Simulation summary

Compound & Case & Functional & Remark & Isotropic part of the beryllium-9 hyperfine coupling tensor [MHz] & Dipolar hyperfine coupling constant T of ⁹Be (A∥ = a$_{iso}$ + 2T) [MHz] & e²qQ/h (⁹Be) [MHz] & N↑ − N↓ in the atom's Voronoi cell [electrons] \\
\hline
hexagonal BN & Be$_{B}$-C$_{N}$, at the measured lattice, charge 0, spin 1, about C2v symmetry, nucleus: Be with 2 N at 1.51 Å and 1 C at 1.76 Å, part of the defect, 1.76 Å from the atom with the most spin & r²SCAN on HSE06 geometries & the ground state is unsure & -3.90 & -2.95 & -2.57 & 0.169 \\
zinc-blende GaAs & Be$_{Ga}$-V$_{As}$, charge +1, spin 1/2, about Cs symmetry, nucleus: Be with 3 As at 2.20 to 2.21 Å, part of the defect, 4.4 Å from the atom with the most spin & DD-PBE0 on HSE06 geometries & this charge is never the stable one & -1.22 & -0.26 & 1.66 & 0.037 \\